The Mg(Hf)–Si(Hf) complex in ferroelectric orthorhombic hafnium oxide (ground-state configuration in each charge state) was studied in DD-r2SCAN (remark: its two charges lie on unlike sites or axes; not checked against measurements), where its triple acceptor level (3−/2−) above Ev equals 5.60 eV, its shift per unit pressure of the (-2/-3) defect level measured from the valence band edge, ET − EV equals 56 meV/GPa and its shift per unit pressure of the (-2/-3) trap depth measured from the conduction band edge, EC − ET equals -45 meV/GPa.
substitutional point defect Sb_B in an unsupported h-BN monolayer was studied in r2SCAN+rVV10 (remark: such values missed their lab check), where its acceptor level (−/0) above Ev equals 4.95 eV and its ε(0/-1) − E_vac equals -1.09 eV.